Calculated properties

## Pd2GeSi (100) surface (space group Pmn2_1, no. 31), 3.5 Å thick layer
DFT-PBEsol results
E_surf: 1.32 J/m²

## Si2CGe (11-20) surface (space group R3m, no. 160), 5.2 Å thick layer
DFT-PBE results
E_surf: 0.62 J/m²

## Ta2WCo9 (space group R-3m), (0001) surface, 18.4 Å film
DFT-PBEsol results
E_surf: 3.17 J/m²

## GeSiO4 (001) surface (space group P2_1, no. 4), 14.1 Å thick layer
PET-OMAD-S (machine-learned potential) results
E_surf: 1.55 J/m²

## KInTe2 (101) surface (space group I4/mcm, no. 140), 11.4 Å thick layer
DFT-PBE results
E_surf: 0.28 J/m²

## Zn2SiO4 (110) surface (space group I-42d, no. 122), 5.0 Å thick layer
SevenNet-0 (machine-learned potential) results
E_surf: 0.66 J/m²

## GaN (11-20) surface (space group R-3m, no. 166), 6.3 Å thick layer
DFT-PBEsol results
E_surf: 1.64 J/m²

## Al4P2AsSb (010) surface (space group Cm, no. 8), 8.1 Å thick layer
PBE+D3(BJ) results
remark: doubtful: it includes the strain energy of another functional's geometry
E_surf: 0.92 J/m²

## WAs (10-10) surface (space group P6_3mc, no. 186), 7.9 Å thick layer
PET-OMAD-S (machine-learned potential) results
E_surf: 0.16 J/m²

## YCu (110) surface (space group Pm-3m, no. 221), 14.5 Å thick layer
DFT-PBE results
E_surf: 1.08 J/m²

## CsPbBr3 (100) surface (space group I4/mcm, no. 140), 7.9 Å thick layer
DFT (LDA) results
E_surf: 0.17 J/m²

## IrCo2Al (space group Immm), (010) surface, 8.2 Å film
PET-OMat-S (machine-learned potential) results
E_surf: 1.92 J/m²

## PtNiAl2 (100) surface (space group Pmn2_1, no. 31), 8.3 Å thick layer
PET-OMat-S (machine-learned potential) results
E_surf: 1.57 J/m²

## 2H-GaSb (10-10) surface, 7.6 Å thick layer
DFT-PBE results
E_surf: 0.37 J/m²

## HfNb2VC4 (11-20) surface (space group R3m, no. 160), 4.7 Å thick layer
PET-MAD-S 1.6 (machine-learned potential) results
E_surf: 3.65 J/m²

## NiCu4Al5 (010) surface (space group Cm, no. 8), 6.1 Å thick layer
DFT-PBEsol results
remark: doubtful: it includes the strain energy of another functional's geometry
E_surf: 1.61 J/m²

## NaAlGe (100) surface (space group P4/nmm, no. 129), 4.2 Å thick layer
DFT-PBE results
remark: doubtful: it includes the strain energy of another functional's geometry
E_surf: 0.56 J/m²

## AgRhO2 (10-10) surface (space group P6_3/mmc, no. 194), 7.9 Å thick layer
MACE-MPA-0+D3(BJ) (machine-learned potential) results
E_surf: 1.20 J/m²

## In (space group I4/mmm), (001) surface, 8.6 Å film
MACE-MPA-0 (machine-learned potential) results
remark: doubtful
E_surf: 0.35 J/m²
lab value: In (I4/mmm): mean surface energy 0.63 J/m² (generally measured just below the melting point)

## GaAlO3 (11-20) surface (space group R-3, no. 148), 9.9 Å thick layer
DFT-PBE results
E_surf: 1.56 J/m²

## ZnSiN2 (space group R3m), (11-20) surface, 7.7 Å film
DFT (LDA) results
remark: doubtful: it includes the strain energy of another functional's geometry
E_surf: 1.67 J/m²

## NiAl3 (11-20) surface (space group R-3m, no. 166), 8.6 Å thick layer
SevenNet-l3i5 (machine-learned potential) results
E_surf: 1.18 J/m²

## Ru2Rh (001) surface (space group C2/c, no. 15), 4.2 Å thick layer
DFT-PBEsol results
remark: doubtful: it includes the strain energy of another functional's geometry
E_surf: 2.75 J/m²

## MgCdSe2 (11-20) surface (space group P3m1, no. 156), 8.6 Å thick layer
SCAN results
remark: doubtful: it includes the strain energy of another functional's geometry
E_surf: 0.41 J/m²

## beta-Co (111) surface, 22.1 Å thick layer
DFT-PBE results
remark: doubtful: it includes the strain energy of another functional's geometry
E_surf: 2.11 J/m²
lab value: Co (Fm-3m): mean surface energy 2.282 J/m² (high temperature, near melting point)

## Ag3In2BiO6 (010) surface (space group C2/m, no. 12), 15.3 Å thick layer
MACE-MPA-0+D3(BJ) (machine-learned potential) results
E_surf: 0.95 J/m²

## Cu4Al3 (100) surface (space group C2/m, no. 12), 12.7 Å thick layer
PW91 results
remark: doubtful: it includes the strain energy of another functional's geometry
E_surf: 1.49 J/m²

## Zn2GeO4 (110) surface (space group I-42d, no. 122), 7.6 Å thick layer
PET-OMAD-S (machine-learned potential) results
E_surf: 0.93 J/m²

## alpha-quartz SiO2 (0001) surface, 5.5 Å thick layer
DFT-PBE results
remark: doubtful: it includes the strain energy of another functional's geometry
E_surf: 2.23 J/m²
lab value: SiO2 (quartz, P3121): mean surface energy 0.78 J/m² (powder)

## Co2NiSi6 (100) surface (space group I4/mmm, no. 139), 5.6 Å thick layer
DFT-r2SCAN results
E_surf: 1.87 J/m²

## MgZnO2 (11-20) surface (space group R-3m, no. 166), 7.5 Å thick layer
DFT-PBE results
remark: doubtful: it includes the strain energy of another functional's geometry
E_surf: 1.98 J/m²

## LiAlH4 (110) surface (space group P-43m, no. 215), 5.7 Å thick layer
PET-MAD-S 1.6 (machine-learned potential) results
E_surf: 0.15 J/m²